Simulation summary

At the r²SCAN+rVV10 level, MoO2Cl2 adsorbed on a full inhibitor layer of benzotriazole (bound by benzotriazole → C6H4N3* + ½ H2; 5.0 per nm²), less one molecule per cell, on clean TiN(100) surface (lateral cell area: 1.78 nm²) (remark: it binds more strongly between the inhibitors; its electronic state is in doubt) shows a nearest-neighbour distance from the molecule's O to inhibitor H of 2.48 Å, a height of the precursor Mo atom above the topmost heavy atom of the undisturbed layer of 2.7 Å and a Q_Bader(adsorbate) of -0.26 e. According to r²SCAN+rVV10, tricarbonyl(1,3-cyclohexadiene)ruthenium adsorbed on a full inhibitor layer of butylphosphonic acid (bound by BuPO3H2 → PC4H10O3* + ½ H2; 5.7 per nm²) on clean (0001) surface of ruthenium (lateral cell area: 1.57 nm²) (remark: the reference layer relaxed to a lower form) has a nearest-neighbour distance from the molecule's O to inhibitor H of 2.58 Å, a height of the precursor Ru atom above the topmost heavy atom of the undisturbed layer of 2.5 Å and a Q_Bader(adsorbate) of -0.01 e. According to r²SCAN+rVV10, tricarbonyl(trimethylenemethane)ruthenium adsorbed on a full inhibitor layer of pyridine (bound by pyridine → C5H4N* + ½ H2; 4.7 per nm²), less one molecule per cell, on clean (110) surface of tungsten (lateral cell area: 1.48 nm²) has a nearest-neighbour distance from the molecule's O to inhibitor H of 2.60 Å, a height of the precursor Ru atom above the topmost heavy atom of the undisturbed layer of 2.3 Å and a Q_Bader(adsorbate) of -0.04 e. At the r²SCAN+rVV10 level, Mo(CO)6 adsorbed on a full inhibitor layer of pivalic acid (bound by tBuCOOH + OH* → C5H9O2* + H2O; 3.6 per nm²) on amorphous Al2O3 with 7.2×10¹⁴ OH/cm² (lateral cell area: 1.11 nm²) (remark: one patch of a glass that a learned potential made; the slab has a lower form) shows a nearest-neighbour distance from the molecule's O to inhibitor H of 2.69 Å, a height of the precursor Mo atom above the topmost heavy atom of the undisturbed layer of 3.6 Å and a Q_Bader(adsorbate) of -0.02 e. According to r²SCAN+rVV10, tricarbonyl(trimethylenemethane)ruthenium adsorbed on a full inhibitor layer of benzotriazole (bound by benzotriazole → C6H4N3* + ½ H2; 4.7 per nm²), less one molecule per cell, on bare Cu(111) (1.48 nm² cell) has a nearest-neighbour distance from the molecule's O to inhibitor H of 2.63 Å, a height of the precursor Ru atom above the topmost heavy atom of the undisturbed layer of 2.3 Å and a Q_Bader(adsorbate) of -0.03 e. At the r²SCAN+rVV10 level, RuO4 adsorbed on a full inhibitor layer of butylphosphonic acid (bound by BuPO3H2 + OH* → PC4H10O3* + H2O; 0.7 per nm²) on methylated amorphous SiO2 as a model for SiOCH, with 2.8 Si–CH3 nm⁻² and 1.4 OH nm⁻² (lateral cell area: 1.45 nm²) (remark: one patch of a glass that a learned potential made; the slab may have a lower form) shows a nearest-neighbour distance from the molecule's O to inhibitor H of 2.05 Å, a height of the precursor Ru atom above the topmost heavy atom of the undisturbed layer of 0.1 Å and a Q_Bader(adsorbate) of -0.03 e. At the r²SCAN+rVV10 level, Mo(CO)6 adsorbed on a full inhibitor layer of benzenethiol (bound by PhSH → C6H5* + S* + ½ H2; 2.0 per nm²) on clean (110) surface of molybdenum (lateral cell area: 1.54 nm²) shows a nearest-neighbour distance from the molecule's O to inhibitor H of 2.35 Å, a height of the precursor Mo atom above the topmost heavy atom of the undisturbed layer of 3.6 Å and a Q_Bader(adsorbate) of -0.05 e.